Task: estimate the OFR2 result for a neutral Mg vacancy (14-fold site) in Mg4Ag3Ge [R-3m] (32-atom cell).
Answer: electronic DOS in a window of about ±0.4 eV centered on the Fermi energy 0.285 states/eV per atom

Task: estimate the SOGGA result for the neutral Ge vacancy (site 1 of 5) in Ge₅Si₅C₂ [P1] (48 atoms per supercell).
Answer: electronic DOS in a window of about ±0.4 eV centered on the Fermi energy 0.173 states/eV per atom

Task: estimate the HSE06 result for Sc3Si5 [P1].
Answer: electronic DOS in a window of about ±0.4 eV centered on the Fermi energy 0.258 states/eV per atom

Q: What does MS-PBEl give for Zn substituting for Al in LaScAl2 [P4/mmm] (12.5% Zn)?
A: The electronic DOS in a window of about ±0.4 eV centered on the Fermi energy is 0.568 states/eV per atom.

Task: estimate the PBEsol result for the Sc-Ir-Pt-In compound Sc₂IrPtIn₄ [Amm2].
Answer: electronic DOS in a window of about ±0.4 eV centered on the Fermi energy 0.454 states/eV per atom

Q: What does PBEsol give for Cu substituting for Ag in Ba4MgAg2 [P63/mmc] (1 in 12)?
A: The electronic DOS in a window of about ±0.4 eV centered on the Fermi energy is 0.943 states/eV per atom.

Q: What does r2SCAN+rVV10 give for a neutral Cu-on-Ni antisite in nickel copper silicide NiCu₂Si [I-4m2] (32 atoms per supercell)?
A: The electronic DOS in a window of about ±0.4 eV centered on the Fermi energy is 0.378 states/eV per atom.

Q: What does r²SCAN give for L10 FeNi [P4/mmm]?
A: The electronic DOS in a window of about ±0.4 eV centered on the Fermi energy is 0.621 states/eV per atom, the electron spin polarization in an energy window around E_F is -58.56 % and the largest atomic spin magnetic moment is 2.937 Bohr magnetons.
Measurements on Fe0.5Ni0.5 (alloy, Fm-3m) find an ordered moment of 2.6 μB (for Fe, neutron diffraction and magnetometry).

Task: estimate the HSE06 result for a neutral Te vacancy in Ta4CuTe4Se4 [I-4m2] (26-atom cell) (remark: doubtful: the average over energy may be far from the value at the Fermi level itself, and can even change the other way).
Answer: electronic DOS in a window of about ±0.4 eV centered on the Fermi energy 0.164 states/eV per atom

Task: estimate the PBEsol result for the platinum palladium arsenide PtPd₅As [P4/mmm].
Answer: electronic DOS in a window of about ±0.4 eV centered on the Fermi energy 0.837 states/eV per atom

Q: What does OFR2 give for a neutral Rh-on-Pd antisite (next to 6 Pd and 6 Rh) in Rh-Pd compound Rh₂Pd₇ [P-31m] (27 atoms per supercell)?
A: The electronic DOS in a window of about ±0.4 eV centered on the Fermi energy is 1.741 states/eV per atom.

Task: estimate the r²SCAN result for the neutral Pt vacancy in Pt-Cu-Al compound Pt₂CuAl [I4/mmm] (32 atoms per supercell).
Answer: electronic DOS in a window of about ±0.4 eV centered on the Fermi energy 0.248 states/eV per atom